r2SCAN-L run on La2CoPdC (P4/mmm), Cd_Pd, 1 in 6 finished: density of electronic states g(E) within roughly 0.4 eV on either side of the Fermi level = 0.568 states/eV per atom